First-principles data

[HSE03] orthorhombic ScAgTe2O8 (Cmmm): calculated direct gap Eg,dir = 0.608 eV